Computed values

indium(III) phosphide, Sr replacing In (Sr_In), q = -1 by PBEsol -> Sr–P distance to the 4 nearest P neighbors 2.81 Å, Sr–P stretching force constant for the 4 nearest P neighbors 5.1 eV/Å²